| Crystal | Case | Functional | Remark | Result |
|---|---|---|---|---|
| hydroxylated α-cristobalite SiO2(101) (4.9 OH/nm², single silanols) | etch step (*NH)(*O)2SiF + HF(g) + NH3(g) → (*NH)(*O)SiF2 + *OH + NH3(g) (HF breaking the Si-O back bond, with NH3 as the proton's relay; NH in place of one of the site's O neighbours), 1.63 nm² cell | HSE06-D3(BJ)//r2SCAN+rVV10 | not checked against measurements; a lower adsorbed state, with the proton already passed, may exist | energy change on co-adsorbing the two unreacted molecules (negative means bound) -1.42 eV |
| Ge(110) with one H on each top Ge atom | etch step (*Ge)GeF3 + HF(g) + NH3(g) → *GeH + GeF4(g) + NH3(g) (HF breaking the last Ge-Ge back bond, with NH3 as the proton's relay; once the site has reacted with 2 HF), 1.36 nm² cell | HSE06-D3(BJ)//r2SCAN+rVV10 | not checked against measurements | total co-adsorption energy of the two molecules in the initial state, negative for binding -0.99 eV; energy of reaction between the separated reactants and the separated products -0.28 eV; reaction energy with products still adsorbed, relative to the separated reactants -0.74 eV; co-desorption energy of the two gaseous products 0.46 eV |
| H-terminated Si(110) (one H per surface Si atom) | etch step (*Si)(*SiH)2SiH + HF(g) + H2O(g) → (*SiH)2SiHF + *SiH + H2O(g) (HF breaking the Si-Si back bond, with H2O as the proton's relay), 1.25 nm² cell | r2SCAN+rVV10 | not checked against measurements | energy change on co-adsorbing the two unreacted molecules (negative means bound) -0.71 eV; net energy change from isolated reactants to isolated products -0.65 eV; reaction energy from separated reactants to separated products at the most favorable site found -0.70 eV; relative energy of the adsorbed product state (separated reactants = 0) -0.88 eV; desorption energy E_des of the volatile product 0.23 eV |
| β-Si3N4(0001) with surface group densities of 6.0 nm⁻² for OH and 6.0 nm⁻² for NH | etch step (*N)SiF3 + HF(g) + NH3(g) → *NH + NH3(g) + SiF4(g) (HF breaking the last Si-N back bond, with NH3 as the proton's relay; once the site has reacted with 2 HF), 1.50 nm² cell | HSE06-D3(BJ)//r2SCAN+rVV10 with a ωB97M-V cluster correction | not checked against measurements; a lower adsorbed state, with the proton already passed, may exist; a proton is already shared or passed in the adsorbed state; the surface is metastable, as it has a lower form | energy change on co-adsorbing the two unreacted molecules (negative means bound) -1.42 eV |